DFT results

TiSi2 in Cmcm, C49 structure, axes a < c < b, in shear on (010) along [100], other stresses relaxed by RPBE (remark: not checked against measurements; in r2SCAN an instability sets in before the peak) -> engineering shear strain γ at the ideal shear strength 21 %
hexagonal BN in P6₃mc, wurtzite-type, sheared along [21̄1̄0] on (0001) with the remaining stresses relaxed to zero by DFT (PBEsol) (remark: not checked against measurements) -> engineering shear strain γ at the ideal shear strength 29.8 %